Calculated properties

With r2SCAN+rVV10, we obtain for Cs3BaSr2Cl9 (space group P-3m1) an energy above the convex hull of 68 meV atom⁻¹, an atomization energy per atom of 4.01 eV atom⁻¹ and a ρ of 3.02 g/cm3.

With r²SCAN, we obtain for Au2LaF8 (space group I422, no. 97) a main component Vzz of the EFG tensor at La of 4.29 ×10²¹ V/m², an EFG asymmetry parameter η at the La site of 0.00, a magnitude of the La quadrupole coupling constant of 21.4 MHz, a highest nuclear quadrupole resonance frequency of lanthanum of 4.58 MHz, a main component Vzz of the EFG tensor at F of 16.9 ×10²¹ V/m² and an EFG asymmetry parameter η at the F site of 0.08.

Calculations on URb2I5Cl (space group I4mm, no. 107) with r2SCAN+U shifted to the HSE06 gap yield a refractive index perpendicular to the c axis at 589 nm of 1.95 and a refractive index n in the crystallographic c direction at λ = 589 nm of 1.89.

Calculations on Rh6RuFe (space group P4/mmm, no. 123) with r²SCAN yield an orbital-resolved DOS at EF for Fe 3d (eV⁻¹ per Fe atom) of 0.64, an orbital-resolved DOS at EF for Ru 4d (eV⁻¹ per Ru atom) of 1.66 and an orbital-resolved DOS at EF for Rh 4d (eV⁻¹ per Rh atom) of 0.82.

With r²SCAN, we obtain for TiRh5As (space group P4/mmm) an orbital-resolved DOS at EF for Ti 3d (eV⁻¹ per Ti atom) of 0.33, an orbital-resolved DOS at EF for Rh 4d (eV⁻¹ per Rh atom) of 0.60, an orbital-resolved DOS at EF for As 4s (eV⁻¹ per As atom) of 0.053 and an orbital-resolved DOS at EF for As 4p (eV⁻¹ per As atom) of 0.16.

Calculations on B2 MgAg (space group Pm-3m) with r²SCAN yield an absorption cross section per particle volume (C_abs/V) for a small sphere immersed in water, 400 to 700 nm of 11 μm²/μm³ and an absorption cross section per particle volume (C_abs/V) for a small sphere immersed in water, 700 to 1350 nm of 3.1 μm²/μm³.

With r2SCAN+rVV10, we obtain for NbS2 (space group P1) an orbital-resolved DOS at EF for Nb 4d (eV⁻¹ per Nb atom) of 1.05 and an orbital-resolved DOS at EF for S 3p (eV⁻¹ per S atom) of 0.18.

With r²SCAN, we obtain for AgSr4 (space group Pm-3m, no. 221) a spontaneous magnetization of 0.007 T and a spin polarization ratio at the Fermi level of -17 %.

With r²SCAN, we obtain for MoFe2Si (space group P4/mmm, no. 123) an interband contribution to ε2 at 3 eV of 18 and an interband contribution to ε2 at 5 eV of 11.

With r2SCAN+U, we obtain for SnCrLaO6 (space group P-31c, no. 163) an electron effective mass m* of 4.10 m0.

Calculations on MgAuZn11 (space group C2/m) with r²SCAN yield a Re εr at 633 nm wavelength of -27 and an ε2 at 633 nm of 32.

With r²SCAN, we obtain for ThNH (space group F-43m, no. 216) an energy separation between the two highest valence bands of 0.26 eV.